Simulation summary

| crystal | theory | result |
|---|---|---|
| pseudomorphic Zn on Rh(111) | r2SCAN+rVV10 | film strain from lattice mismatch, own HCP (0001) reference (+ = tensile, − = compressive) 3.2 % |
| pseudomorphic Zn overlayer on clean TiN(100) | r2SCAN+rVV10 | misfit strain ε_m, bcc (100) reference at equal volume per atom (tensile positive) -2.2 % |
| pseudomorphic Ir overlayer on clean TaC(100) | r2SCAN+rVV10 | lattice misfit of the film to the substrate, relative to the film's own fcc (100) (positive = film under tensile strain) 16.2 %; misfit strain ε_m, bcc (100) reference at equal volume per atom (tensile positive) 3.5 % |
| pseudomorphic Co on Al(100) | r2SCAN+rVV10 | misfit strain ε_m, bcc (100) reference at equal volume per atom (tensile positive) 2.1 % |
| Ru(0001) substrate with a pseudomorphic Co coating | r2SCAN+rVV10 | film strain from lattice mismatch, own HCP (0001) reference (+ = tensile, − = compressive) 9.4 % |
| Cu(110) substrate with a pseudomorphic Os coating | r2SCAN+rVV10 | epitaxial strain relative to fcc (110) at the same volume per atom (positive = tensile) -6.7 % |
| Ta(100) substrate with a pseudomorphic Pd coating | r2SCAN+rVV10 | lattice misfit of the film to the substrate, relative to the film's own fcc (100) (positive = film under tensile strain) 19.7 %; misfit strain ε_m, bcc (100) reference at equal volume per atom (tensile positive) 6.7 % |
| Hf(0001) substrate with a pseudomorphic Zr coating | r2SCAN+rVV10 | film strain from lattice mismatch, own HCP (0001) reference (+ = tensile, − = compressive) -1.5 % |